| Crystal | System | Functional | Remark | Defect-induced shift in the Si 2p binding energy of the same atom [eV] |
|---|---|---|---|---|
| monoclinic HfO₂(001)/amorphous SiO₂ stack | Si atom (bonded to 4 O at 1.60 to 1.65 Å; 3.5 Å from the defect's centre; 4.3 Å into the amorphous SiO2 from the other interface) at interstitial H (charge +1; 6.7 Å into the amorphous SiO2 from the interface) in a stack | r2SCAN ΔSCF on HSE06 geometries | atoms' shifts narrowly missed their lab check; one small model of the interface; the frozen core made Si's shifts 12% too large in test molecules | 0.81 |